Computed values

GGA-PBE predicts that tetragonal BiCoPb3 in No. 136 has a unit cell dimension a of 11.41 Å and a c of 4.132 Å.
r²SCAN predicts that a freestanding sheet of MoS4W has an electron affinity of 4.27 eV.